Within r²SCAN+rVV10, the (100) surface of Na2TeO3 (space group P21/c) (remark: about 0.5 eV more on a face of like energy) is found to have an electron affinity (semilocal DFT) of 1.20 eV and an ionization energy (IE) calculated with a semilocal XC functional of 4.79 eV.
Within r²SCAN+rVV10, hexagonal Sc10Tl3Sb3 (space group P-62m, hexagonal) (remark: the magnetic order is undecided) is found to have a magnetization M of 0.08 μ_B/atom.
rhombohedral Bi3SbTe6 (space group R3m, rhombohedral) was studied in r²SCAN+D4, where its V/N equals 34.9 Å³ per atom.
Within DFT (r2SCAN), a (100) slab of cubic NbSn (space group P213, cubic) is found to have a molecular NH3 adsorption energy (DFT, r2SCAN) of -0.87 eV.
A (101) slab of tetragonal La2IrPd3Ge4 (space group P4mm, tetragonal) was studied in DFT (r2SCAN), where its surface energy equals 1.25 J m-2.
Within DFT (r2SCAN), a (110) slab of triclinic Bi4O7 (space group P-1, triclinic) is found to have a valence band maximum below the vacuum level of 5.17 eV.
A (201) slab of cubic Sr8Al7 (space group P213, cubic) was studied in DFT (r2SCAN), where its surface energy equals 0.62 J m-2.
Within the study of a defect (r²SCAN+rVV10, against HSE06's band edges), a Pd substitutional on Al (PdAl) in cubic In3AlAs4 (space group P-43m, cubic) is found to have a defect formation energy (DFE) with EF at the center of the band gap, under defect-favoring growth conditions of 2.20 eV.
Within DFT (r2SCAN), a (101) slab of orthorhombic ErCoGa (space group Pnma, orthorhombic) (remark: on (101), with the saddle 0.33 eV below the gas) is found to have a ΔE‡_diss from NH3(g) (r²SCAN) of 0.00 eV.
tetragonal SrCu4Sn2 (space group I4/mcm, tetragonal) was studied in DFT-PBEsol, where its magnetization M equals 0.00 μ_B/atom.
Rh5Si3 (space group Pbam) was studied in DFT (r2SCAN), where its current spin polarization (I_maj − I_min)/(I_maj + I_min) equals 0.00 %, its lowest plasma frequency ωp along any direction equals 2.12 eV, its free-carrier plasma frequency along the direction where it is highest equals 3.03 eV, its ρλ product equals 19.3 10⁻¹⁶ Ω m², its minimum ρλ over the transport axes equals 16.4 10⁻¹⁶ Ω m² and its ρλ figure of merit along the least favorable axis equals 29.8 10⁻¹⁶ Ω m².
monoclinic Lu2GeO5 (space group C2/c, monoclinic) was studied in r²SCAN+rVV10, where its V/N equals 13.2 Å³ per atom.
The (211) surface of CsCl-type LaZn (space group Pm-3m) was studied in DFT (r2SCAN) (remark: on (211), next to La), where its dissociation barrier of adsorbed NH3 (r2SCAN) equals 0.56 eV and its r2SCAN TS energy for NH3 dissociation relative to the gas-phase molecule and clean surface equals -0.236 eV.
Within derived from HSE06, and from the study of self-trapping (r²SCAN, with the carrier's self-interaction removed), with any spin-orbit correction, Mg3(BO3)2 (space group Pnnm) is found to have a calculated bandgap with any SOC correction, minus the depth of the hole polaron level of 4.91 eV.
orthorhombic mercury(II) hydroxide fluoride (Hg(OH)F) (space group P212121, orthorhombic) was studied in r²SCAN+rVV10, where its ΔHf equals -1.17 eV atom⁻¹.
Within DFT (r2SCAN), the Se interstitial (Se_i) in monoclinic Zr2TiC2 (space group C2/m, monoclinic) (remark: with one C atom pushed out of its site, with the framework broken) is found to have a binding energy (BE) of one additional Se atom of 1.14 eV.